According to DFT (r2SCAN), TaNb4Au (P2/m) has a real permittivity ε′ at 633 nm of -9.0 and an ε″(633 nm) of 27.

According to DFT (r2SCAN), orthorhombic NiRu₃P₂ (No. 26) has a real permittivity ε′ at 633 nm of 5.1 and an ε″(633 nm) of 25.

According to DFT (r2SCAN), monoclinic La₂RuAuIn (No. 11) has a real permittivity ε′ at 633 nm of -1.1 and an ε″(633 nm) of 23.

At the DFT (r2SCAN) level, orthorhombic CaSn₄ (No. 74) shows a real permittivity ε′ at 633 nm of -23 and an ε″(633 nm) of 25.

According to r2SCAN+rVV10, orthorhombic Sr₂AuAs (No. 38) has a real permittivity ε′ at 633 nm of 12 and an ε″(633 nm) of 9.7.

According to DFT (r2SCAN), orthorhombic LaIn₅ (No. 71) has a real permittivity ε′ at 633 nm of -23 and an ε″(633 nm) of 28.

At the DFT (r2SCAN) level, La2PdAgAs2O2 (P-4m2) shows a real permittivity ε′ at 633 nm of 8.0 and an ε″(633 nm) of 1.2.

According to r2SCAN+rVV10, BaPdSb (I41md) has a real permittivity ε′ at 633 nm of -0.75 and an ε″(633 nm) of 9.0.

According to DFT (r2SCAN), BaSrCa2Pd (P4/mmm) has a real permittivity ε′ at 633 nm of -6.3 and an ε″(633 nm) of 7.2.

At the DFT (r2SCAN) level, tetragonal Ba₂CaMg₃ (No. 123) shows a real permittivity ε′ at 633 nm of -3.6 and an ε″(633 nm) of 12.

At the DFT (r2SCAN) level, tetragonal FeNi₅Zn₄ (No. 123) shows a real permittivity ε′ at 633 nm of -7.9 and an ε″(633 nm) of 16.

At the DFT (r2SCAN) level, orthorhombic Sc₃Ag₉Zn₂ (No. 71) shows a real permittivity ε′ at 633 nm of -8.6 and an ε″(633 nm) of 11.

At the DFT (r2SCAN) level, monoclinic Y₃Mg₇ (No. 12) shows a real permittivity ε′ at 633 nm of -5.8 and an ε″(633 nm) of 18.

According to DFT (r2SCAN), tetragonal BaAu₂ (No. 141) has a real permittivity ε′ at 633 nm of 2.3 and an ε″(633 nm) of 16.

According to DFT (r2SCAN), Pt2Au3 (R-3m) has a real permittivity ε′ at 633 nm of -12 and an ε″(633 nm) of 16.

According to DFT (r2SCAN), tetragonal SrZnIn₃ (No. 107) has a real permittivity ε′ at 633 nm of -3.5 and an ε″(633 nm) of 24.